Simulation summary

At the PBEsol level, LaTaN2O [No. 26] shows a bulk modulus B of 185 GPa. According to Stillinger-Weber (force field), ordered Cd0.25Zn0.75S0.75Te0.25 [No. 8] has a bulk modulus B of 81 GPa.